Computed values

AcTiO3Cl [C2/m] by DFT-r2SCAN -> mean Bader basin volume (Ac) 22.6 Å³, mean Bader basin volume (Ti) 7.2 Å³, mean Bader basin volume (O) 14.9 Å³, mean Bader basin volume (Cl) 31.1 Å³